First-principles data

Compound	Symmetry	Case	Functional	Result
orthorhombic BaCaMgP2	Cmc21	pair: Ba Ca	PET-MAD, in a cluster expansion on structures that the potential relaxed and DFT didn't	disordering temperature by a learned potential's cluster expansion 3660 K; ordering energy by a learned potential's cluster expansion 91 meV per atom
orthorhombic FeZn2	Cmcm	-	PET-OMATPES, in a cluster expansion on structures that the potential relaxed and DFT didn't	disordering temperature by a learned potential's cluster expansion 830 K; temperature of full disorder by a learned potential's cluster expansion 850 K; share of antisites at 1000 K by a learned potential's cluster expansion 66.7 %; ordering energy by a learned potential's cluster expansion 48 meV per atom
trigonal PdAuTl2	P-3m1	pair: Au Pd	PET-MAD, in a cluster expansion on structures that the potential relaxed and DFT didn't	disordering temperature by a learned potential's cluster expansion 300 K; temperature of full disorder by a learned potential's cluster expansion 310 K; share of antisites at 1000 K by a learned potential's cluster expansion 50 %; ordering energy by a learned potential's cluster expansion 9 meV per atom
tetragonal NiPdGe	P4/nmm	pair: Ni Pd	PET-OMATPES, in a cluster expansion on structures that the potential relaxed and DFT didn't	disordering temperature by a learned potential's cluster expansion 3320 K; share of antisites at 1000 K by a learned potential's cluster expansion 0.8 %; ordering energy by a learned potential's cluster expansion 131 meV per atom